Calculated properties

Calculations on an In atom (neighbours O at 2.08, 2.11, 2.13 and 2.48 Å; H at 1.85 Å; nearest metal Ga at 3.03 Å; 1.85 Å from the defect) at an O vacancy holding one H (charge -1; as H on metal; the missing O was bonded to 2 In and 1 Ga; nearest metals Ga at 1.6 Å, In at 2.1 Å, In at 2.7 Å, Ga at 3.5 Å and Ga at 3.6 Å) in a-InGaZnO4 cooled at a rate of 270 × 10¹² K/s with r2SCAN meta-GGA (remark: such values missed their lab check, which had only other elements; a learned potential made the glass; it may ionize in a larger cell; metals trap two of the electrons, and in HSE06 such forms are almost never as stable as charge +1) yield an indium-115 quadrupolar coupling C_Q of -135 MHz and an asymmetry ηQ of the quadrupole coupling tensor of 0.77.
With HSE06 on r²SCAN geometries, we obtain for an In atom (bonded to 6 O; 3.23 Å from the defect) at an O vacancy holding one H (charge -1; as H on metal; the missing O was bonded to 3 In and 1 Zn; nearest metals In at 1.7 Å, In at 2.0 Å, In at 2.3 Å, In at 3.5 Å and In at 3.9 Å) in amorphous In-Ga-Zn oxide (In:Ga:Zn = 10:1:1) (remark: such values missed their lab check, which had only other elements; a learned potential made the glass; it may ionize in a larger cell; metals trap two of the electrons, and in HSE06 such forms are almost never as stable as charge +1) an indium-115 quadrupolar coupling C_Q of -191 MHz.
Calculations on an In atom (bonded to 5 O; 3.04 Å from the defect) at an O vacancy (charge 0; the missing O was bonded to 3 In; nearest metals In at 1.5 Å, In at 1.8 Å, In at 3.0 Å, In at 3.6 Å and In at 3.7 Å) in amorphous In2O3 with LAK on r²SCAN geometries (remark: such values missed their lab check, which had only other elements; a learned potential made the glass) yield an indium-115 quadrupolar coupling C_Q of -292 MHz.